Crystal	Symmetry	System	Theory	Remark	Result
RhCu4Al5(101) surface	P4/m	film 10.9 angstroms in thickness	r²SCAN+rVV10	-	surface energy 1.87 J/m2
Au5Zn2	C2/c	(001) surface, 7.3 Å film	DFT-PBEsol	-	surface energy 1.03 J/m2
KGaH2(001) surface	Cmcm	film 9.0 angstroms in thickness	DFT-HSE06	-	calculated smallest direct gap 1.045 eV
CuAu5Sn4(110) surface	I4	film 17.8 angstroms in thickness	r²SCAN+SOC	-	calculated band gap 0.00 eV
CoPSe(001) surface	Pbca	film 11.1 angstroms in thickness	DFT-r2SCAN	-	surface energy 0.68 J/m2
CdHg2Zn2S5(11-20) surface	R3m	film 8.0 angstroms in thickness	HSEsol+SOC	doubtful: it includes the strain energy of another functional's geometry	surface energy 0.32 J/m2
Ca2CdI6	P-31m	2D form, N = 4 layers	TASK	doubtful: the result may owe much to the strain of another method's geometry	electron affinity 3.23 eV
Zr3Sc5Fe2Co6	C2	-	PBEsol+DMFT	-	largest lasting moment of a d shell in the paramagnet 0.342 μB; largest instantaneous moment of a d shell 1.696 μB; mass enhancement of the quasiparticles 1.620
MgHg3S3Se(11-20) surface	R3m	film 6.3 angstroms in thickness	DFT-PBEsol	-	ionization potential 5.57 eV
ScAu5(010) surface	C2/m	film 8.1 angstroms in thickness	DFT-PBEsol	-	density of states within about 0.2 eV of the Fermi level 0.481 states/eV per atom
Ag4Cu3Al	R3m	-	DFT-r2SCAN	-	density of states within about 0.4 eV of the Fermi level 0.272 states/eV per atom
Zr6RhAl2	P-62m	Hg on the Al site, site fraction 1/6	DFT-r2SCAN	-	density of states within about 0.4 eV of the Fermi level 1.008 states/eV per atom
Ti4InGeN2	P-6m2	(11-20) surface, 7.6 Å film	DFT-HSE06	doubtful: it includes the strain energy of another functional's geometry	surface energy 1.87 J/m2
Hf2ZrC2N(11-20) surface	P3m1	film 8.1 angstroms in thickness	DFT-PBEsol	-	surface energy 3.55 J/m2
MgCu2Zn4(101) surface	I4/mmm	film 7.7 angstroms in thickness	DFT-r2SCAN	-	calculated band gap 0.00 eV
La2OS2(010) surface	Cmc21	film 22.9 angstroms in thickness	DFT (LDA)	-	electron affinity 3.14 eV